First-principles data

crystal, space group, system, method, result, experiment
MgCl₂, -, "ultrathin sheet, +0.5% biaxial strain in its plane", PBEsol, CBM depth below vacuum 2.21 eV, -
cubic Bi₂Sn₂O₇, -, +2% biaxial strain in the (110) plane, HSE06, calculated electronic band gap 3.79 eV, "unstrained Bi2Sn2O7 (phase not stated): optical gap = 2.75 eV (Tauc plot, hydrothermal powder, UV-vis diffuse reflectance)"
CaZn, Pm-3m, -, LAK, mean density of states in a window of roughly ±0.2 eV centred on EF 0.619 states/eV per atom; avg. Fermi velocity vF 7.197 10⁵ m/s, -
D03-ordered Fe₃Al, -, "+1.5% uniaxial strain along [110], other dimensions held", HSEsol, calculated electronic band gap 0.00 eV, "unstrained Fe3Al (Fm-3m): band gap = 0 eV (metallic, no gap)"